First-principles data

Formula & Symmetry & expt. & Functional & Modulus of rigidity (G) [GPa] & E [GPa] \\
\hline
Hf2B3 & #63 & - & r2SCAN meta-GGA & 214 & 490 \\
BaAu2SnSe4 & P422 & - & r2SCAN meta-GGA & 14 & 37 \\
NaSr4GaAs2Te3 & #66 & - & r²SCAN+rVV10 & 23 & 58 \\
TaGe2 & Pnma & - & DFT-LDA & 104 & 257 \\
AcI3 & P63/m & - & r²SCAN+rVV10 & 13 & 32 \\
MgBeAl2Si2N6 & #7 & - & r2SCAN meta-GGA & 132 & 326 \\
SrCaInTaO6 & #7 & - & r2SCAN meta-GGA & 81 & 209 \\
CdSe & Fm-3m & CdSe (P63mc): shear modulus 15.3 GPa, Young's modulus 42 GPa & r²SCAN+rVV10 & 35 & 92 \\
Sb2Se3 & P21/m & - & r²SCAN+rVV10 & 16 & 40 \\
HfTa3SiB3O16 & #115 & - & r2SCAN meta-GGA & 150 & 384 \\
Ba3FeMo2O12 & #15 & - & r2SCAN meta-GGA & 23 & 62 \\
Se2S6 & #70 & - & r²SCAN+rVV10 & 8 & 19 \\